Computed values

We ran r2SCAN on r2SCAN+rVV10 geometries on a C atom (bonded to 3 H and N; one of 2 alike) of intact adsorbed HNMe2 on bare monoclinic ZrO2(-111) (coverage 0.75 per nm²) and found that its Bader effective charge of carbon in the ground state is 0.35 e, its net Bader charge of the core-ionized carbon atom, core-hole charge included is -0.78 e, its screening electrons gained by the adsorbate with the core hole (Bader count, which overstates charge transfer) is 0.11 and its CLS_max − CLS_min for C 1s over like atoms (initial state) is 0.19 eV.